Calculated properties

Formula  Space group  Case  Theory  Remark  Result  observed
Ge3Sc5  #193  -  r2SCAN+rVV10  -  bulk modulus B 93 GPa  -
BaRh  Cmcm  (010) surface  RPBE  -  RPBE adsorption energy of H -0.46 eV; DFT-RPBE CH3 adsorption energy 0.76 eV; RPBE adsorption energy difference ΔE_H − ΔE_CH3 -1.21 eV  -
GaNi2Sc  #194  -  r²SCAN  -  spin polarization P of the electric current (P < 0 for minority spin) 0.00 %; lowest intraband plasma frequency over all polarization directions 3.98 eV; maximum plasma frequency over all directions 5.24 eV; resistivity–mean free path product 9.4 10⁻¹⁶ Ω m²; ρ_0λ along the optimal transport axis 8.2 10⁻¹⁶ Ω m²; resistivity times electron mean free path along the axis where the product is largest 13.5 10⁻¹⁶ Ω m²  -
BeMgSe2  #122  gap: HSE06, wavelength: 589, thickness: 500  r2SCAN with independent particles and HSE06's gap  -  polarization-dependent absorption edge shift 0.06 eV; abs. coeff. (589 nm) 0.00 per μm; maximum theoretical power conversion efficiency (PCE) of a solar absorber layer 500 nm thick 0.0 %; high-frequency dielectric constant ε_∞ in the independent-particle approximation 4.96; Abbe coefficient 21.0  -
Ca2O7Sb2(011) surface  #74  -  r²SCAN  may be polar  γ_surf 1.68 J m-2  -
AlSe3Y  #14  gap: HSE06, wavelength: 589, thickness: 500  r²SCAN  -  calculated Kane energy at the minimum direct band gap 0.00 eV  -
V3SiC  Cmcm  dilute Mo solute  r²SCAN  -  enthalpy of dissolution per Mo atom 0.32 eV; ΔH_sol(Mo) at saturation 0.56 eV; relaxation volume of the Mo solute 2.7 Å3  -
CO2  #167  -  r2SCAN+rVV10  -  calculated E_g (direct) 7.38 eV  -
BeTe2Zn  #115  -  DD-RSH-CAM with spin-orbit coupling  -  calculated DD-RSH-CAM direct–fundamental gap difference E_g,dir − E_g 0.14 eV  -
Ta3GaN  Cmcm  -  r²SCAN  -  E_f -0.72 eV/atom  -
AuInSe2  #72  -  HSE06  -  calculated band gap 2.10 eV  -
GdKSe4  #125  -  HSE06  -  calculated E_g (direct) 2.26 eV; calculated E_g (with SOC) 1.31 eV  -
AgCu2SbSe4  #121  -  r²SCAN  -  net magnetization 0.00 μB per atom  -
ScNbNi6  P63/mmc  (0001) surface  RPBE  on the ScNi3 side of (0001), O next to Sc, H to Ni and Sc  dissociation barrier of adsorbed H2O (RPBE) 0.46 eV; DFT-RPBE transition state energy for dissociative chemisorption of H2O -0.07 eV  -
ordered Sc0.5Al0.5N(010) surface  #26  -  r²SCAN  -  γ_surf 1.84 J m-2  -
F2O6P2Zr  #164  -  HSE06  -  calculated E_g (direct) 6.01 eV; calculated E_g (with SOC) 6.01 eV  -
Cd2ZnS3  Cc  -  DD-RSH-CAM with spin-orbit coupling  -  calculated DD-RSH-CAM direct–fundamental gap difference E_g,dir − E_g 0.00 eV  -
Bi5Ir2O12  #12  -  r²SCAN  -  E_f -1.12 eV/atom  -
I2La2Pd  #166  -  r2SCAN+rVV10  -  shear modulus 10 GPa; E 27 GPa  -
L10 AlTi(101) surface  -  -  r2SCAN+rVV10  -  electron work function 4.41 eV  -
ramsdellite O2Ti(102) surface  -  -  r2SCAN+rVV10  -  γ_surf 0.92 J m-2  O2Ti (rutile, P42/mnm): mean surface energy = 2.2 J/m² (calorimetry)
CuN12Nb10  #162  -  r²SCAN  the magnetic order is undecided  maximum local magnetic moment 0.20 μ_B; magnetisation μ_0M 0.07 T; magnitude of the spin polarisation P at the Fermi energy 2 %; energy advantage of parallel spin alignment over the best alternative arrangement 1.6 meV per magnetic atom  -
Cd2MgSSe2  #36  Fe_i defect  r2SCAN+rVV10  may include the filling of a band  Fe–host binding energy for a single guest atom -3.07 eV  -
N2OZr2  #12  -  HSE06  -  calculated band gap 2.88 eV  -